DFT results

Q: What does HSE06 hybrid DFT give for D022 Al$_3$Nb in I4/mmm (-1% [100] uniaxial strain) (remark: without LO-TO splitting)?
A: The maximum zone-center phonon frequency (no LO-TO splitting) is 369 cm^-1.

Task: estimate the r2SCAN+D3(BJ) result for BiSb3P4Se4 in P1.
Answer: average volume per atom 28.3 A^3/atom

Q: What does DFT (PBEsol) give for tetragonal YbRb$_2$Cl$_4$ in I4/mmm?
A: The average volume per atom is 32.5 A^3/atom.

Task: estimate the DD-RSH-CAM result for monoclinic ZrSeS$_4$ in P2/m.
Answer: theoretical minimum direct energy gap 1.594 eV